Simulation summary

revTPSS predicts that a (110) slab of α-CsCl (film thickness 8.6 Å) has a CBM depth below vacuum of 0.79 eV.
PBEsol gives a (110) slab of Mg3ZnO4 (space group P4/mmm, No. 123) (film thickness 10.6 Å) a CBM depth below vacuum of 2.36 eV.
PBE predicts that a (11-20) slab of Na3Li3Bi2 (space group P-6m2, No. 187) (film thickness 5.2 Å) has a CBM depth below vacuum of 2.65 eV.
LDA gives a 2D form of InGaS2 (remark: doubtful) a CBM depth below vacuum of 4.63 eV.
RPBE gives a (110) slab of MgCdSe2 (space group I-42d, No. 122) (film thickness 10.6 Å) a CBM depth below vacuum of 3.78 eV.
LDA predicts that a (100) slab of Si3C2Ge (space group Imm2, No. 44) (film thickness 8.1 Å) has a CBM depth below vacuum of 5.02 eV.
vdW-DF2 predicts that a 2D form of rhombohedral MoS2 (1L) has a CBM depth below vacuum of 4.94 eV. When MoS2 (P63/mmc) is measured, the electron affinity is 4 eV.
PBE gives a (11-20) slab of InAlCTe (space group R3m, No. 160) (film thickness 7.2 Å) a CBM depth below vacuum of 4.18 eV.